DFT results

Task: estimate the r²SCAN+rVV10 result for monoclinic PdS₂ (Cc).
Answer: net spin moment 0.00 μ_B/atom